DFT results

compound	symmetry	method	reflectance at 450 nm [%]	reflectance at 550 nm [%]	reflectance at 633 nm [%]	reflectance at 650 nm [%]
orthorhombic Cu10 La1 Zr1	Pmmm	r2SCAN	49	55	58	59
orthorhombic Ga5 Pt3 Sr2	Ibam	r2SCAN	46	54	60	60
L12 Pt3Pb	Pm-3m	r2SCAN	63	68	59	57
tetragonal Pd6 Sc1 Ta1	P4/mmm	r2SCAN	61	64	60	59
AgAu3Zn5	P63/mcm	r2SCAN	75	78	80	80
tetragonal C2 Co1 La1 Mn1	I-4m2	r2SCAN	44	47	52	52
orthorhombic Au1 Nb6 Pd1	Cmmm	r2SCAN	57	69	72	73
orthorhombic Ca2 Sc1 Zn3	Cmmm	r2SCAN	51	46	51	52